Calculated properties

At the HSE12 level, Pd2CuIn (space group I4/mmm) shows a D(E) averaged from about 0.2 eV below to about 0.2 eV above E_F of 0.192 states/eV per atom and a Fermi velocity averaged over the Fermi surface of 13.20 10⁵ m/s.
According to r2SCAN, CaAu5Zn (space group I-4m2) (on the lattice of SrAu5Zn) has a theoretical VBM–CBM gap of 0.00 eV.
According to PBEsol, Zn2CdSe2Te (space group Cmc2_1) has a directionally averaged hole effective mass (harmonic mean) of 0.206 m0, a modulus of rigidity (Hill average) of 21.49 GPa, a Young's modulus (Voigt–Reuss–Hill average) of 57.08 GPa, a Poisson's ratio ν_H in the Hill approximation of 0.328 and an isotropic aggregate V_P of 3.850 km/s.
According to PBEsol, NbW (space group P4/nmm) (remark: without LO-TO splitting) has a highest optical phonon frequency at Γ of 258 cm-1.